Calculated properties

Experiment gives SZn (P63mc) a band gap of 3.83 eV (8H).
Task: estimate the HSE06 result for 8H-SZn.
Answer: computed minimum direct band gap 3.39 eV

Q: What does HSE06 give for Ba3O9Sb2Sr (P-1)?
A: The computed minimum direct band gap is 5.24 eV.

In the lab, InLiS2 (Pna21) shows a band gap of 3.56 eV (298 K).
Task: estimate the HSE06 result for orthorhombic InLiS2.
Answer: computed minimum direct band gap 3.32 eV

Q: What does HSE06 give for Zn4O3S (Pmn21)?
A: The computed minimum direct band gap is 2.63 eV.

Q: What does HSE06 give for AgCuGa2Se4 (I-4)?
A: The computed minimum direct band gap is 1.32 eV, the density is 5.51 g/cc and the signed distance to the hull of all other phases (positive above) is 10 meV per atom.

Task: estimate the HSE06 result for AlGeTe (R-3m).
Answer: computed minimum direct band gap 1.31 eV and computed E_gap with SO coupling 1.24 eV

Q: What does HSE06 give for Al2F9Sc (P-3m1)?
A: The computed minimum direct band gap is 9.36 eV.

Q: What does HSE06 give for AsSbTe3 (C2/m)?
A: The computed minimum direct band gap is 0.64 eV.

Q: What does HSE06 give for CsO8ScSe2 (P-3)?
A: The computed minimum direct band gap is 6.39 eV.

Q: What does HSE06 give for O9Sc2Se3 (P6_3/m)?
A: The computed minimum direct band gap is 5.83 eV.

Q: What does HSE06 give for KBaI3 (R3c)?
A: The computed minimum direct band gap is 5.14 eV and the computed E_gap with SO coupling is 4.82 eV.

Task: estimate the HSE06 result for Ca7H26Sr6 (C2/m).
Answer: computed minimum direct band gap 3.04 eV

Task: estimate the HSE06 result for Cl2I2Sn (C2/c).
Answer: computed minimum direct band gap 3.30 eV and computed E_gap with SO coupling 3.07 eV

Task: estimate the HSE06 result for AlSiCN (P3m1).
Answer: computed minimum direct band gap 5.36 eV

Experiment gives O7V2Zr (Pa-3) an optical gap of 2.05 eV (ceramic, 298 K, UV-vis absorption) and a density of 3.0223 g/cm³ (cubic, ceramic, 300 K, XRD Rietveld refinement).
Q: What does HSE06 give for cubic O7V2Zr (Pa-3)?
A: The computed minimum direct band gap is 4.18 eV, the density is 2.88 g/cc and the signed distance to the hull of all other phases (positive above) is -75 meV per atom.

Task: estimate the HSE06 result for AlInSb2 (P-4m2).
Answer: computed minimum direct band gap 1.20 eV, density 4.99 g/cc and signed distance to the hull of all other phases (positive above) 10 meV per atom